Computed values

When Li₂PbGeS₂Se₂ in P2 is calculated with r²SCAN, the mean electron effective mass is 0.38 m_e.
We ran TASK on Ba₂PN₃ in Cmcm and found that its mean electron effective mass is 0.51 m_e.
We ran LDA+U on HgVO₃ in P1̄ (remark: doubtful) and found that its mean electron effective mass is 1.30 m_e.
When Pb₄CdSeSTe₃ in Cm is calculated with PBEsol (remark: doubtful: the gap is so narrow that the bands may be inverted), the mean electron effective mass is 0.15 m_e.
When a sheet of CdI2-type CaI2 in P-3m1 (1 layer) is calculated with LDA, the mean electron effective mass is 0.59 m_e.
We ran r2SCAN-L on a sheet of Ga₄Se₃S in C2/m (thickness of 3 layers) and found that its mean electron effective mass is 0.21 m_e.
We ran r²SCAN on Cs₃K₃TeS₂Se₃ in R3 and found that its mean electron effective mass is 0.45 m_e.
We ran HSE06 on Ra2SrPo3 in P-3m1 and found that its mean electron effective mass is 0.35 m_e.
We ran WC on Mg2CdHgTe2Se2 in P1 and found that its mean electron effective mass is 0.11 m_e.
We ran PBEsol on Pb₄STe₃ in P1̄ (remark: doubtful) and found that its mean electron effective mass is 0.12 m_e.
We ran AM05 on AgHgSCl in Pmma and found that its mean electron effective mass is 0.38 m_e.
When Ga₂Te₅ in I4/m is calculated with PBEsol (remark: doubtful), the mean electron effective mass is 0.15 m_e.
We ran r²SCAN on InAl₄Sb₅ in I4̄ (remark: doubtful) and found that its mean electron effective mass is 0.29 m_e.
We ran PBEsol on Sr₄BiTe₂Br in I4/mmm (remark: doubtful) and found that its mean electron effective mass is 0.34 m_e.
When a sheet of Mo₂SSe₂Te in Cm (thickness of 3 layers) is calculated with r2SCAN+D3(BJ), the mean electron effective mass is 0.61 m_e.
We ran r2SCAN+D3(BJ) on CaOBr in C2/m (remark: doubtful) and found that its mean electron effective mass is 1.28 m_e.
We ran r²SCAN on Ga₂BiSbO₈ in Cmmm and found that its mean electron effective mass is 0.17 m_e.
When SrCaAuO₂Cl in P2/m is calculated with r²SCAN (remark: doubtful), the mean electron effective mass is 0.60 m_e.
We ran r²SCAN on MgCu₂SiS₂Te₂ in Fmm2 and found that its mean electron effective mass is 0.28 m_e.
We ran PBEsol on K₂Zn₂ScInCl₁₂ in C2 (remark: doubtful: two programs disagree under PBEsol) and found that its mean electron effective mass is 1.11 m_e.
We ran r2SCAN+D4 on SrCuO₆I in P312 and found that its mean electron effective mass is 2.35 m_e.
We ran rVV10 on a sheet of C3NH5Br in P-1 (1 layer) (remark: doubtful) and found that its mean electron effective mass is 2.19 m_e.
We ran PBEsol on Sn₅SiN₈ in Pm and found that its mean electron effective mass is 0.16 m_e.
We ran HSE06 on Na₂GaAlO₄ in I4̄ and found that its mean electron effective mass is 0.40 m_e.